| Crystal | Symmetry | Theory | Magnetisation μ0M [T] |
|---|---|---|---|
| AgCrF6 | P-1 | r²SCAN+U | 0.11 |